DFT results

| crystal | space group | system | method | remark | surface energy [J/m2] |
|---|---|---|---|---|---|
| K4NaTa5O15 | Pmm2 | (110) surface | r2SCAN meta-GGA | - | 1.1 |
| Mg4Te3S | Pmm2 | (010) surface | r²SCAN+rVV10 | - | 0.5 |
| RbTbZnTe3 | Cmcm | (130) surface | r²SCAN+rVV10 | - | 0.4 |
| Cu2HgS3SeSi | No. 8 | (001) face | r2SCAN meta-GGA | - | 0.3 |
| CDy3Sn | No. 221 | (110) face | r2SCAN meta-GGA | - | 1.3 |
| Ni4Si | No. 65 | (001) face | r2SCAN meta-GGA | - | 2.5 |
| SrZrTeO6 | P312 | (11-22) surface | r2SCAN meta-GGA | - | 1.0 |
| CO2Sc3 | No. 71 | (001) face | r2SCAN meta-GGA | - | 1.7 |
| KPd2Pb2 | I4/mmm | (105) surface | r2SCAN meta-GGA | perhaps lowered by a distortion | 0.4 |
| Nb3Re2C | P4132 | (310) surface | r2SCAN meta-GGA | - | 2.7 |
| Cs3SCl | Pnma | (100) surface | r2SCAN meta-GGA | - | 0.2 |
| In3Ru | No. 136 | (111) face | r2SCAN meta-GGA | may be polar | 1.1 |
| CuZn2InSe4 | I-42m | (102) surface | r²SCAN+rVV10 | - | 0.6 |
| Fe2Mn13 | No. 2 | (100) face | r2SCAN meta-GGA | - | 1.9 |
| Cu2S4Tl2Zr | No. 12 | (001) face | r²SCAN+rVV10 | - | 0.3 |
| N4Nd2Pr3 | No. 164 | (01-12) face | r2SCAN meta-GGA | - | 0.9 |
| GaSbTe | No. 62 | (201) face | r²SCAN+rVV10 | may be polar | 0.5 |
| KNd2S3 | P63/mmc | (10-12) surface | r2SCAN meta-GGA | perhaps lowered by a distortion | 0.7 |
| CaUPt2Ge2 | Pmn21 | (021) surface | r2SCAN meta-GGA | - | 1.2 |
| In2Se5 | No. 12 | (10-1) face | r²SCAN+rVV10 | perhaps lowered by a distortion | 0.2 |
| Mo5Ta6Ti | No. 123 | (111) face | r²SCAN+rVV10 | - | 3.1 |
| perovskite BiO3Rh | - | (011) face | r²SCAN+rVV10 | - | 1.2 |
| C49-Si2Ti | - | (101) face | r2SCAN meta-GGA | - | 1.7 |
| NiTeO4 | P21/c | (11-1) surface | r²SCAN+U | - | 1.1 |